Simulation summary

The (100) surface of K5Ca2Bi3 (space group I4/mmm) (5.7 Å film) was studied in GGA-PBE, where its average distance from each atom to its closest neighbor equals 3.428 Å, its slab thickness between the outermost nuclei equals 8.521 Å and its minimum atomic pair distance r$_{min}$ equals 3.186 Å. The (010) surface of HgZn5Te6 (space group Cm) (6.5 Å film) was studied in r²SCAN, where its average distance from each atom to its closest neighbor equals 2.623 Å, its slab thickness between the outermost nuclei equals 5.051 Å and its minimum atomic pair distance r$_{min}$ equals 2.598 Å.